Simulation summary

Compound	Space group	System	Functional	Result
cubic Ca2OsH6	Fm-3m	-	r²SCAN, Reuss's bound at 300 K	Reuss bulk modulus at 300 K by r2SCAN 56.6 GPa
Ti2ReB2	P4/mbm	(211) surface	DFT (r2SCAN)	surface energy 3.47 J/m2
triclinic Mg4ZrN4	P-1	-	hybrid DFT (HSE06)	calculated band gap 2.41 eV
Ti3Nb2Ge3	P63/mcm	(11-22) surface	DFT (r2SCAN)	work function 4.07 eV